Within HISS, Sn replacing Ga, with added F, close to the interface of the a-SiO2/a-InGaZnO4 heterostructure, model no. 2 (at a depth of 2.5 Å in amorphous InGaZnO4 from interface 1) (remark: one site in one model; includes a wider rearrangement of the stack; its depth differs with its charge; the same calculation in HSE06 missed its lab check) is found to have a Fermi level above the amorphous InGaZnO4 VBM at which charge states +2 and 0 have equal formation energy of 1.00 eV.
Within TASK, O vacancy with added Se near the amorphous Al2O3/amorphous InGaZnO4 interface (at a depth of 0.6 Å in amorphous Al2O3 from interface 1) (remark: one site in one model; the passivant doesn't stay bonded at the defect; includes a wider rearrangement of the stack; its depth differs with its charge; the same calculation in HSE06 missed its lab check) is found to have a Fermi level above the amorphous InGaZnO4 VBM at which charge states +4 and +2 have equal formation energy of 0.74 eV.
Within HSE06 hybrid DFT, oxygen vacancy near the a-HfO2/a-InGaZnO4 interface (site in the amorphous InGaZnO4 film, 2.4 Å off interface 1, bonds to 1 gallium, 2 indium and 1 zinc) (remark: one site in one model; a metastable level; the glass itself may hold the carrier; includes a wider rearrangement of the stack; this method missed its lab check) is found to have a Fermi level above the amorphous InGaZnO4 VBM at which charge states +1 and 0 have equal formation energy of 2.39 eV, an E_C − E_t (+1/0, a-InGaZnO4) of 0.24 eV, a Fermi level above the amorphous HfO2 VBM at which charge states +1 and 0 have equal formation energy of 2.13 eV and an E_C − E_t (+1/0, a-HfO2) of 3.42 eV.